Simulation summary

PBEsol predicts that MgNi6Ga (P4/mmm) (remark: without LO-TO splitting) has an ω_max(Γ) of 354 cm⁻¹.